Calculated properties

We ran r2SCAN on ordered Ge0.25Si0.75C in P-4m2 and found that its lattice constant a is 3.118 Å, its lattice constant c is 8.812 Å, its density is 3.971 g/cm³, its mean distance to the nearest neighbour is 1.900 Å, its shortest distance from Ge to its first shell of neighbours is 1.957 Å and its longest distance from Ge to its first shell of neighbours is 1.957 Å.

We ran r2SCAN on the Mg-Ru-Ga compound MgRuGa in Pmmm and found that its lattice constant a is 2.950 Å, its lattice constant b is 4.024 Å, its lattice constant c is 4.563 Å, its density is 5.981 g/cm³ and its mean distance to the nearest neighbour is 2.569 Å.